Simulation summary

the gas-phase dissociative electron attachment e⁻ + Si(iPr)Cl3 → Si(iPr)Cl2 + Cl⁻ | CCSD(T)//ωB97X-D3(BJ) (remark: not checked against measurements) | thermochemical threshold energy at 0 K 1.28 eV
the gas-phase dissociative ionization e⁻ + MnOF → MnO⁺ + F + 2 e⁻ | r2SCAN-D4//ωB97X-D3(BJ) (remark: not checked against measurements) | thermochemical threshold energy at 0 K 13.59 eV
gas-phase dissociative ionization e⁻ + HfCp(OH)2 → Hf(OH)2⁺ + Cp + 2 e⁻ | ωB97M-V//ωB97X-D3(BJ) (remark: not checked against measurements) | thermochemical threshold energy at 0 K 10.81 eV
gas-phase dissociative ionization e⁻ + Ir(Me-amd)(CO) → Ir(Me-amd)⁺ + CO + 2 e⁻, Me-amd: N,N'-dimethylacetamidinato | B2GP-PLYP-D3(BJ)//ωB97X-D3(BJ) (remark: not checked against measurements) | thermochemical threshold energy at 0 K 9.47 eV
gas-phase dissociative electron attachment e⁻ + BCl(NEt2) → B(NEt2) + Cl⁻ | CCSD(T)//ωB97X-D3(BJ) (remark: not checked against measurements) | thermochemical threshold energy at 0 K 0.13 eV
electron-induced ion-pair dissociation of gaseous TiF4(PH3) into PH3⁺ and TiF4⁻ | PBE0-D3(BJ)//ωB97X-D3(BJ) (remark: not checked against measurements) | thermochemical threshold energy at 0 K 8.37 eV
dissociative electron ionisation of an isolated AsOCl molecule giving neutral AsO, Cl⁺ and 2 outgoing electrons | r2SCAN-D4//ωB97X-D3(BJ) (remark: not checked against measurements) | thermochemical threshold energy at 0 K 16.57 eV
Br-loss channel forming RhBr3⁻ in DEA to gaseous RhBr4 | B2GP-PLYP-D3(BJ)//ωB97X-D3(BJ) (remark: not checked against measurements; a ground state's spin is unsure) | thermochemical threshold energy at 0 K -1.94 eV